{"formula": "perovskite polymorph of CaHfO₃", "case": "epitaxial (111) film, 0% in-plane biaxial strain, P21/c symmetry, axes a_pc ≤ b_pc ≤ c_pc", "xc": "GGA-PBEsol", "remark": "the same calculation in r2SCAN+rVV10 missed its lab check; r2SCAN+rVV10 missed a lab check of how strain shifts anatase's soft mode", "a-axis soft-mode frequency [1/cm]": 80, "frequency of the b-polarised soft phonon [1/cm]": 177, "soft-mode frequency (E ∥ c) [1/cm]": 177, "fraction of the a-axis ionic permittivity due to the soft mode": 0.38, "Δε_soft/ε_ion along b": 0.27, "soft-mode fraction of the ionic dielectric tensor component ε_ion,cc": 0.27}
{"formula": "perovskite BaTiO₃ with 1 Ti replaced by Y and 1 O by F in a supercell of 8 formula units", "case": "most favorable arrangement found, cell and ions relaxed, space group P1, referred to pseudo-cubic axes a ≤ b ≤ c", "xc": "r²SCAN+rVV10", "remark": "this method missed its lab check; the cell is polar, so this may be a frozen ferroelectric's response", "a-axis soft-mode frequency [1/cm]": 152, "frequency of the b-polarised soft phonon [1/cm]": 156, "soft-mode frequency (E ∥ c) [1/cm]": 149, "fraction of the a-axis ionic permittivity due to the soft mode": 0.16, "Δε_soft/ε_ion along b": 0.19, "soft-mode fraction of the ionic dielectric tensor component ε_ion,cc": 0.18}
{"formula": "rutile TiO2 with 1 Si for Ti in 8 formula units", "case": "(110) film clamped to the lattice of MoO2, space group Cm, the ideal rutile cell's axes a ≤ b", "xc": "r²SCAN+rVV10", "remark": "this method missed its lab check; for one orientation of the dopants; the cell is polar, so this may be a frozen ferroelectric's response; r2SCAN+rVV10 missed a lab check of how strain shifts anatase's soft mode; undoped rutile TiO2 comes out much too soft", "a-axis soft-mode frequency [1/cm]": 102, "frequency of the b-polarised soft phonon [1/cm]": 102, "soft-mode frequency (E ∥ c) [1/cm]": 143, "fraction of the a-axis ionic permittivity due to the soft mode": 0.11, "Δε_soft/ε_ion along b": 0.11, "soft-mode fraction of the ionic dielectric tensor component ε_ion,cc": 0.11}
{"formula": "anatase polymorph of TiO₂", "case": "(001)-oriented film under +2% biaxial strain, space group I41/amd, axes of the ideal anatase cell with a ≤ b", "xc": "DFT-LDA", "remark": "the same calculation in r2SCAN+rVV10 missed its lab check; r2SCAN+rVV10 missed a lab check of how strain shifts anatase's soft mode", "a-axis soft-mode frequency [1/cm]": 193, "frequency of the b-polarised soft phonon [1/cm]": 193, "soft-mode frequency (E ∥ c) [1/cm]": 363, "fraction of the a-axis ionic permittivity due to the soft mode": 0.92, "Δε_soft/ε_ion along b": 0.92, "soft-mode fraction of the ionic dielectric tensor component ε_ion,cc": 1}
{"formula": "perovskite polymorph of SrTiO₃", "case": "(110) film clamped to the lattice of SrMoO3, space group Cc, pseudocubic axes a ≤ b", "xc": "DFT-LDA", "remark": "the same calculation in r2SCAN+rVV10 missed its lab check; the cell is polar, so this may be a frozen ferroelectric's response; r2SCAN+rVV10 missed a lab check of how strain shifts anatase's soft mode; omits the quantum motion that keeps real SrTiO3 non-polar", "a-axis soft-mode frequency [1/cm]": 72, "frequency of the b-polarised soft phonon [1/cm]": 72, "soft-mode frequency (E ∥ c) [1/cm]": 29, "fraction of the a-axis ionic permittivity due to the soft mode": 0.63, "Δε_soft/ε_ion along b": 0.56, "soft-mode fraction of the ionic dielectric tensor component ε_ion,cc": 0.49}
{"formula": "perovskite polymorph of GdScO₃", "case": "(001) epitaxial film at a biaxial misfit strain of -1%, P21/m phase, pseudocubic axes chosen so that a ≤ b", "xc": "r²SCAN+rVV10", "remark": "this method missed its lab check; r2SCAN+rVV10 missed a lab check of how strain shifts anatase's soft mode", "a-axis soft-mode frequency [1/cm]": 174, "frequency of the b-polarised soft phonon [1/cm]": 131, "soft-mode frequency (E ∥ c) [1/cm]": 174, "fraction of the a-axis ionic permittivity due to the soft mode": 0.25, "Δε_soft/ε_ion along b": 0.57, "soft-mode fraction of the ionic dielectric tensor component ε_ion,cc": 0.30}
{"formula": "TiO₂:Y (rutile, 2 Y_Ti + 1 V_O in 8 f.u.)", "case": "lowest-energy ordering sampled, (001) thin film, biaxial misfit strain of +2%, Imm2 structure, undistorted rutile axes labeled so that a ≤ b", "xc": "r²SCAN+rVV10", "remark": "this method missed its lab check; r2SCAN+rVV10 missed a lab check of how strain shifts anatase's soft mode; undoped rutile TiO2 comes out much too soft", "a-axis soft-mode frequency [1/cm]": 212, "frequency of the b-polarised soft phonon [1/cm]": 212, "soft-mode frequency (E ∥ c) [1/cm]": 135, "fraction of the a-axis ionic permittivity due to the soft mode": 0.54, "Δε_soft/ε_ion along b": 0.54, "soft-mode fraction of the ionic dielectric tensor component ε_ion,cc": 0.22}
{"formula": "perovskite polymorph of SrTiO₃", "case": "(110) film clamped to the lattice of SrNbO3, space group Cc, pseudocubic axes a ≤ b", "xc": "GGA-PBEsol", "remark": "the same calculation in r2SCAN+rVV10 missed its lab check; the cell is polar, so this may be a frozen ferroelectric's response; r2SCAN+rVV10 missed a lab check of how strain shifts anatase's soft mode; omits the quantum motion that keeps real SrTiO3 non-polar", "a-axis soft-mode frequency [1/cm]": 95, "frequency of the b-polarised soft phonon [1/cm]": 95, "soft-mode frequency (E ∥ c) [1/cm]": 62, "fraction of the a-axis ionic permittivity due to the soft mode": 0.16, "Δε_soft/ε_ion along b": 0.16, "soft-mode fraction of the ionic dielectric tensor component ε_ion,cc": 0.30}
{"formula": "rutile polymorph of TiO₂", "case": "(111) film coherently strained to RhO₂, space group C2/m, ideal rutile axes with a ≤ b", "xc": "DFT-LDA", "remark": "the same calculation in r2SCAN+rVV10 missed its lab check; its symmetry isn't settled; r2SCAN+rVV10 missed a lab check of how strain shifts anatase's soft mode; undoped rutile TiO2 comes out much too soft", "a-axis soft-mode frequency [1/cm]": 84, "frequency of the b-polarised soft phonon [1/cm]": 84, "soft-mode frequency (E ∥ c) [1/cm]": 61, "fraction of the a-axis ionic permittivity due to the soft mode": 0.32, "Δε_soft/ε_ion along b": 0.32, "soft-mode fraction of the ionic dielectric tensor component ε_ion,cc": 0.66}
{"formula": "perovskite polymorph of CaZrO₃", "case": "(001) thin film at a biaxial misfit strain of 0%, Pnma symmetry, a ≤ b in pseudocubic notation", "xc": "r²SCAN+rVV10", "remark": "this method missed its lab check; r2SCAN+rVV10 missed a lab check of how strain shifts anatase's soft mode", "a-axis soft-mode frequency [1/cm]": 184, "frequency of the b-polarised soft phonon [1/cm]": 94, "soft-mode frequency (E ∥ c) [1/cm]": 184, "fraction of the a-axis ionic permittivity due to the soft mode": 0.14, "Δε_soft/ε_ion along b": 0.57, "soft-mode fraction of the ionic dielectric tensor component ε_ion,cc": 0.15}
{"formula": "Ca₂ZrO₄ (Ruddlesden-Popper)", "case": "stress-free, space group Pbca, the ideal Ruddlesden-Popper cell's axes a ≤ b", "xc": "DFT-LDA", "remark": "the same calculation in r2SCAN+rVV10 missed its lab check", "a-axis soft-mode frequency [1/cm]": 100, "frequency of the b-polarised soft phonon [1/cm]": 100, "soft-mode frequency (E ∥ c) [1/cm]": 199, "fraction of the a-axis ionic permittivity due to the soft mode": 0.13, "Δε_soft/ε_ion along b": 0.13, "soft-mode fraction of the ionic dielectric tensor component ε_ion,cc": 0.27}
{"formula": "TiO₂:Sr (rutile, 1 Sr_Ti + 1 V_O in 8 f.u.)", "case": "lowest in energy of the arrangements tried, relaxed to σ_ij = 0, Cm space group, indexed on the ideal rutile cell with a ≤ b", "xc": "DFT-LDA", "remark": "the same calculation in r2SCAN+rVV10 missed its lab check; the cell is polar, so this may be a frozen ferroelectric's response; its symmetry isn't settled; undoped rutile TiO2 comes out much too soft", "a-axis soft-mode frequency [1/cm]": -13, "frequency of the b-polarised soft phonon [1/cm]": -13, "soft-mode frequency (E ∥ c) [1/cm]": 285, "fraction of the a-axis ionic permittivity due to the soft mode": 0.39, "Δε_soft/ε_ion along b": 0.39, "soft-mode fraction of the ionic dielectric tensor component ε_ion,cc": 0.14}